{"formula": "anatase TiO2 with 1 Ga for Ti and 1 P for Ti in 8 formula units", "case": "lowest arrangement found, stress-free, space group P1", "xc": "r2SCAN+rVV10", "remark": "not checked against measurements", "effective number of nearest neighbors around Ga": 3.8, "maximum displacement d_max of Ga from its ideal site [Å]": 0.38, "average P bond length [Å]": 1.551, "shortest P–X bond (X = any bonded atom) [Å]": 1.517, "effective number of nearest neighbors around P": 4, "maximum displacement d_max of P from its ideal site [Å]": 0.55}
{"formula": "anatase TiO2 supercell of 16 formula units containing 3 substitutional Ga (Ti site) and 1 interstitial Ga", "case": "most stable arrangement identified, P1 cell fully relaxed at 0 GPa", "xc": "r2SCAN+rVV10", "remark": "not checked against measurements", "effective number of nearest neighbors around Ga": 5.6, "maximum displacement d_max of O from its ideal site [Å]": 0.30}